First-principles data

crystal	space group	functional	magnon band width W_mag (linear-response method) [meV]	θ_CW (linear response) [K]	linear-response magnon speed [km s⁻¹]	linear-response MFA antiferromagnetic transition temperature T_N [K]
MoCrO3	P-3, #147	r²SCAN linear response	469	-846	33.2	1903
Cu3Nd2Ca2O8	I4/mmm, #139	r²SCAN linear response	605	-306	183.1	467